{"formula": "IrSbS", "sg": "Pca21", "case": "(100) surface, 9.0 Å film", "xc": "PET-OMAD-S (machine-learned potential)", "γ_surf [J m⁻²]": 1.21}
{"formula": "Mo2SiGe3", "sg": "Cm", "case": "(010) surface, 9.8 Å film", "xc": "DFT (LDA)", "remark": "doubtful: it includes the strain energy of another functional's geometry", "γ_surf [J m⁻²]": 2.48}
{"formula": "ordered Cd0.75Hg0.25S(1 1 0) slab", "sg": "Pmn21, No. 31", "case": "10.8 Å thick", "xc": "Stillinger-Weber (force field)", "γ_surf [J m⁻²]": 0.82}
{"formula": "Cr1 Rh1(1 1 0) slab", "sg": "P4/mmm, No. 123", "case": "5.5 Å thick", "xc": "DFT (r2SCAN)", "remark": "doubtful: the reference from which the result counts may be unsound", "γ_surf [J m⁻²]": 1.88}
{"formula": "Ag3 Mg4 Pd2(10-10) slab", "sg": "P-3m1, No. 164", "case": "15.6 Å thick", "xc": "r2SCAN+D3(BJ)-ATM", "γ_surf [J m⁻²]": 1.40}
{"formula": "Ag2 Au1 F6 Ga1(0 1 0) slab", "sg": "C2/m, No. 12", "case": "17.1 Å thick", "xc": "r2SCAN+D3(BJ)-ATM", "remark": "doubtful: it includes the strain energy of another functional's geometry", "γ_surf [J m⁻²]": 0.39}
{"formula": "Mo5 Ta3(1 0 0) slab", "sg": "I4/mmm, No. 139", "case": "4.5 Å thick", "xc": "DFT (r2SCAN)", "γ_surf [J m⁻²]": 2.97}
{"formula": "In1 Pt2 Y2(1 0 0) slab", "sg": "P4/mbm, No. 127", "case": "11.5 Å thick", "xc": "hybrid DFT (HSE06)", "remark": "doubtful: it includes the strain energy of another functional's geometry", "γ_surf [J m⁻²]": 1.41}